| crystal | symmetry | method | Tl-s weight at the VB edge [%] |
|---|---|---|---|
| TlScSe<sub>2</sub> | R-3m | r2SCAN+rVV10 | 19 |
| thallium metavanadate (TlVO<sub>3</sub>) | Pbcm | r2SCAN | 29 |
| Tl3BSe3 | P21/m | r2SCAN+rVV10 | 22 |
| tetragonal TlInSe2 | I4/mcm | r2SCAN+rVV10 | 27 |
| thallium(I) arsenate (Tl<sub>3</sub>AsO<sub>4</sub>) | P6<sub>3</sub> | r2SCAN | 40 |
| KTlCl<sub>2</sub> | P4/mmm | r2SCAN+rVV10 | 39 |
| Na3TlBr4 | Pm-3m | r2SCAN+rVV10 | 44 |